{"compound": "Sc2ZnSn2", "space_group": "P4/mbm", "method": "r²SCAN", "nearest-neighbour Zn–Sn distance [Å]": 2.76, "nearest-neighbour Sc–Sn distance [Å]": 2.90}
{"compound": "CsLaMgTe3", "space_group": "Cmcm", "method": "r2SCAN+rVV10", "nearest-neighbour Mg–Te distance [Å]": 2.77, "nearest-neighbour La–Te distance [Å]": 3.24, "nearest-neighbour Cs–Te distance [Å]": 3.83}
{"compound": "SrMg2Au2In", "space_group": "P-3m1", "method": "r²SCAN", "nearest-neighbour Mg–Au distance [Å]": 2.73, "nearest-neighbour Mg–In distance [Å]": 2.99, "nearest-neighbour Sr–Au distance [Å]": 3.41}
{"compound": "Sc2PtAl", "space_group": "P4/mmm", "method": "r²SCAN", "nearest-neighbour Sc–Pt distance [Å]": 2.84, "nearest-neighbour Sc–Al distance [Å]": 2.92}
{"compound": "niobium ditelluride", "space_group": "R3m", "method": "r2SCAN+rVV10", "nearest-neighbour Nb–Te distance [Å]": 2.81}
{"compound": "Sc5Ag", "space_group": "Cm", "method": "r²SCAN", "nearest-neighbour Sc–Ag distance [Å]": 2.87, "d_NN(Sc–Sc) [Å]": 3.11}
{"compound": "MnFeF5", "space_group": "C2/c", "method": "r2SCAN+U", "nearest-neighbour Fe–F distance [Å]": 1.90, "nearest-neighbour Mn–F distance [Å]": 2.01}
{"compound": "YbPdF4", "space_group": "I4/mcm", "method": "r²SCAN", "nearest-neighbour Pd–F distance [Å]": 2.22, "nearest-neighbour Yb–F distance [Å]": 2.27}
{"compound": "MgRuIr2", "space_group": "P4/mmm", "method": "r²SCAN", "nearest-neighbour Ru–Ir distance [Å]": 2.66, "d_NN(Mg–Mg) [Å]": 2.75}
{"compound": "Zr6CuC4", "space_group": "Cmcm", "method": "r²SCAN", "nearest-neighbour Zr–C distance [Å]": 2.27, "nearest-neighbour Zr–Cu distance [Å]": 2.63}
{"compound": "K2Pu3O8(TeO3)2", "space_group": "P-1", "method": "r²SCAN", "nearest-neighbour Pu–O distance [Å]": 1.77, "nearest-neighbour Te–O distance [Å]": 1.86, "nearest-neighbour K–O distance [Å]": 2.75}
{"compound": "ZrIrPdGa", "space_group": "F-43m", "method": "r²SCAN", "nearest-neighbour Ir–Ga distance [Å]": 2.76, "nearest-neighbour Zr–Ir distance [Å]": 2.76, "nearest-neighbour Zr–Pd distance [Å]": 2.76}
{"compound": "Sr3Ir4Ge4", "space_group": "Immm", "method": "r²SCAN", "nearest-neighbour Ir–Ge distance [Å]": 2.42, "nearest-neighbour Sr–Ir distance [Å]": 3.23, "nearest-neighbour Sr–Ge distance [Å]": 3.25}
{"compound": "CoPt5Cu4", "space_group": "P4/mmm", "method": "r²SCAN", "nearest-neighbour Co–Pt distance [Å]": 2.63, "nearest-neighbour Pt–Cu distance [Å]": 2.63}
{"compound": "Pb2MgNpO8", "space_group": "Cmmm", "method": "r²SCAN", "nearest-neighbour Np–O distance [Å]": 2.01, "nearest-neighbour Mg–O distance [Å]": 2.11, "nearest-neighbour Pb–O distance [Å]": 2.13}
{"compound": "La3Pd2Ga3", "space_group": "P-62m", "method": "r²SCAN", "d_NN(Ga–Ga) [Å]": 2.89, "nearest-neighbour Pd–Ga distance [Å]": 2.93, "nearest-neighbour La–Pd distance [Å]": 3.04}
{"compound": "YbMnSi2O7", "space_group": "C2", "method": "r2SCAN+U", "nearest-neighbour Si–O distance [Å]": 1.62, "nearest-neighbour Mn–O distance [Å]": 1.91, "nearest-neighbour Yb–O distance [Å]": 2.18}
{"compound": "K2YPaSe4", "space_group": "P2/m", "method": "r2SCAN+rVV10", "nearest-neighbour Y–Se distance [Å]": 2.89, "nearest-neighbour Pa–Se distance [Å]": 2.93, "nearest-neighbour K–Se distance [Å]": 3.24}
{"compound": "CaNiPd", "space_group": "Imma", "method": "r²SCAN", "d_NN(Ni–Ni) [Å]": 2.53, "nearest-neighbour Ni–Pd distance [Å]": 2.61, "nearest-neighbour Ca–Ni distance [Å]": 3.00}
{"compound": "La2CdO2Se2", "space_group": "P4_2/nmc", "method": "r²SCAN", "nearest-neighbour La–O distance [Å]": 2.37, "nearest-neighbour Cd–Se distance [Å]": 2.67}
{"compound": "TlBiMnBr6", "space_group": "P-31c", "method": "r2SCAN+U+rVV10", "nearest-neighbour Mn–Br distance [Å]": 2.70, "nearest-neighbour Bi–Br distance [Å]": 2.87, "nearest-neighbour Tl–Br distance [Å]": 3.26}
{"compound": "KNaB12H12", "space_group": "P1", "method": "r²SCAN", "nearest-neighbour B–H distance [Å]": 1.19, "nearest-neighbour Na–H distance [Å]": 2.19, "nearest-neighbour K–H distance [Å]": 2.54}
{"compound": "C11H17NO3", "space_group": "P1", "method": "r2SCAN+rVV10", "nearest-neighbour C–H distance [Å]": 1.07, "nearest-neighbour C–N distance [Å]": 1.30, "d_NN(C–C) [Å]": 1.35, "nearest-neighbour C–O distance [Å]": 1.36}
{"compound": "Sc3HfPt4", "space_group": "Pmmm", "method": "r²SCAN", "nearest-neighbour Hf–Pt distance [Å]": 2.78, "nearest-neighbour Sc–Pt distance [Å]": 2.83}